formula	system	functional	remark	Δ[(φn,top + φn,bottom)/2] between polarization states (up − down) [eV]	energy asymmetry between the polar states, E(Pup) − E(P_down) [J/m2]
zero-bias MIM junction of FE Hf0.5Zr0.5O2(001) (Pca2_1) with Mo(110) on both sides	8 cation planes thick, ordered alloy, bcc Mo strained to fit the film, abrupt single-domain model, polarization counted from cubic fluorite, with W in place of all the outermost cations and 1 O added for each outermost cation at its top interface	PBEsol on r2SCAN+rVV10 geometries	not checked against measurements	-0.29	-0.44
zero-bias MIM junction of FE Hf0.5Zr0.5O2(001) (Pca2_1) with W(110) on both sides	t = 8 cation layers, cation-ordered, W (bcc) strained to lattice-match the film, abrupt monodomain model, P = 0 for cubic fluorite, 1/2 excess O per outermost cation site at the upper interface	PBEsol on r2SCAN+rVV10 geometries	not checked against measurements	-0.28	-0.08